Computed values

Calculations on Al on Hf's site next to Al on Hf's site in monoclinic HfO2 (P21/c) (in its lowest form at each charge) with DFT-HSE06 (remark: its two charges lie on unlike sites or axes; not checked against measurements) yield a (-2/0) level relative to the valence band maximum of 1.78 eV, a pressure derivative of the (0/-2) level position above the valence-band maximum of 8 meV/GPa and a pressure coefficient of EC − ε(0/-2) of -7 meV/GPa.